Simulation summary

When a BaAu₃Ge(100) slab [I4mm, no. 107] (film thickness 7.1 Å) is calculated with DFT (PBEsol), the γ_surf is 0.74 J m⁻².
We ran PET-OMat-S (machine-learned potential) on a CsBeCl₃(110) slab [C2/m, no. 12] (film thickness 7.0 Å) and found that its γ_surf is 0.09 J m⁻².
We ran DFT (PBEsol) on a LaPdAuIn(112̄0) slab [R3m, no. 160] (film thickness 9.4 Å) and found that its γ_surf is 1.05 J m⁻².
When the (110) surface plane of anatase (titania) (film thickness 4.0 Å) is calculated with WC (remark: doubtful: it includes the strain energy of another functional's geometry), the γ_surf is 1.57 J m⁻². In the lab, TiO2 (anatase, I41/amd) shows a mean surface energy of 0.7 J/m².
When a La₂CuSn₆(010) slab [Amm2, no. 38] (film thickness 8.9 Å) is calculated with hybrid DFT (HSE06) (remark: doubtful: it includes the strain energy of another functional's geometry), the γ_surf is 0.78 J m⁻².
We ran DFT (PBEsol) on a SrCeN₂(112̄0) slab [R3̄m, no. 166] (film thickness 10.8 Å) and found that its γ_surf is 1.26 J m⁻².
We ran GAM on a RuPdAs(110) slab [F4̄3m, no. 216] (film thickness 10.1 Å) (remark: doubtful: it includes the strain energy of another functional's geometry) and found that its γ_surf is 0.95 J m⁻².
We ran hybrid DFT (HSE06) on a HgIn₄As₄Se(112̄0) slab [R3m, no. 160] (film thickness 4.3 Å) (remark: doubtful: it includes the strain energy of another functional's geometry) and found that its γ_surf is 0.33 J m⁻².
When an Y₃PdZn₃Ge₂(101̄0) slab [P6̄2m, no. 189] (film thickness 11.8 Å) is calculated with PET-OMat-S (machine-learned potential), the γ_surf is 1.17 J m⁻².
We ran r2SCAN+SOC on a Sr₅Au₄Ge(110) slab [P4/mmm, no. 123] (film thickness 10.6 Å) (remark: doubtful: it includes the strain energy of another functional's geometry) and found that its γ_surf is 0.59 J m⁻².
When the (0001) surface of Cu2Sn3 [P63/mmc] (6.3 Å film) is calculated with DFT (r2SCAN), the γ_surf is 0.74 J m⁻².
When a Hg₂Zn₂SeTe₃(112̄0) slab [P3m1, no. 156] (film thickness 4.4 Å) is calculated with r2SCAN+D3(BJ) (remark: doubtful: it includes the strain energy of another functional's geometry), the γ_surf is 0.26 J m⁻².
When a Pd₄Au₂Cu₅(100) slab [C2/m, no. 12] (film thickness 6.4 Å) is calculated with DFT (PBEsol), the γ_surf is 1.84 J m⁻².
When a MgZn₃Se₃Te(112̄0) slab [R3m, no. 160] (film thickness 4.1 Å) is calculated with PET-MAD-S 1.6 (machine-learned potential), the γ_surf is 0.33 J m⁻².
We ran SevenNet-0 (machine-learned potential) on a Na₂AgPO₄(100) slab [I4̄2m, no. 121] (film thickness 12.1 Å) and found that its γ_surf is 0.63 J m⁻².
We ran hybrid DFT (HSE06) on the (010) surface of Ru3CuAl6 [Amm2] (4.3 Å film) (remark: doubtful: it includes the strain energy of another functional's geometry) and found that its γ_surf is 1.87 J m⁻².
We ran DFT (PBEsol) on a Li₃NdBi₂(112̄0) slab [P3̄m1, no. 164] (film thickness 4.7 Å) and found that its γ_surf is 0.61 J m⁻².
When an YbPtGe(001) slab [Pnma, no. 62] (film thickness 3.7 Å) is calculated with DFT (r2SCAN), the γ_surf is 1.24 J m⁻².
We ran optB88-vdW on a BaAgCuSb₂(100) slab [P4/nmm, no. 129] (film thickness 7.1 Å) (remark: doubtful: it includes the strain energy of another functional's geometry) and found that its γ_surf is 0.65 J m⁻².
We ran DFT (r2SCAN) on a chromium monosilicide(110) slab [P4/nmm, no. 129] (film thickness 10.6 Å) and found that its γ_surf is 1.94 J m⁻².
When a CaIrInGa₂Al(001) slab [Pmma, no. 51] (film thickness 14.2 Å) is calculated with SevenNet-l3i5 (machine-learned potential), the γ_surf is 0.50 J m⁻².
When a Zr₂PtGe(010) slab [P2₁/m, no. 11] (film thickness 7.8 Å) is calculated with HISS+SOC (remark: doubtful: it includes the strain energy of another functional's geometry), the γ_surf is 2.01 J m⁻².
When a L12 Ag₃In(311) slab (film thickness 3.7 Å) is calculated with PET-OMat-S (machine-learned potential), the γ_surf is 0.71 J m⁻².
When a Sc₃CAs(100) slab [Cmcm, no. 63] (film thickness 5.3 Å) is calculated with PET-OMat-S (machine-learned potential) (remark: doubtful: the cell isn't fully relaxed), the γ_surf is 1.53 J m⁻².
We ran HSEsol on a Ti₅Rh₄Pt(110) slab [P4/mmm, no. 123] (film thickness 4.1 Å) (remark: doubtful: it includes the strain energy of another functional's geometry) and found that its γ_surf is 2.23 J m⁻².
When a KAuC₂(110) slab [P4/mmm, no. 123] (film thickness 9.0 Å) is calculated with TPSS (remark: doubtful: it includes the strain energy of another functional's geometry), the γ_surf is 0.11 J m⁻².
We ran DFT (PBEsol) on a PtNi₃Al₆(112̄0) slab [P3m1, no. 156] (film thickness 6.1 Å) and found that its γ_surf is 1.79 J m⁻².
We ran PET-OMat-S (machine-learned potential) on an alpha-vanadia(100) slab [Pmmn, no. 59] (film thickness 3.5 Å) and found that its γ_surf is 0.37 J m⁻².
When an YNiAl₂(100) slab [Cmmm, no. 65] (film thickness 6.2 Å) is calculated with hybrid DFT (HSE06) (remark: doubtful: it includes the strain energy of another functional's geometry), the γ_surf is 1.57 J m⁻².
We ran DFT (LDA) on the (100) surface of Mg2Sn2GeO8 [C2/m] (10.0 Å film) (remark: doubtful: it includes the strain energy of another functional's geometry) and found that its γ_surf is 1.03 J m⁻².
When an Au₂Ag₃(100) slab [Fdd2, no. 43] (film thickness 9.7 Å) is calculated with PET-OMAD-S (machine-learned potential) (remark: doubtful: the cells may differ in a second way, such as a distortion that only some of them made, so their differences needn't come from the stated change), the γ_surf is 0.85 J m⁻².
When a Zn₇Al(100) slab [I4/mmm, no. 139] (film thickness 5.8 Å) is calculated with r2SCAN+D3(BJ), the γ_surf is 1.32 J m⁻².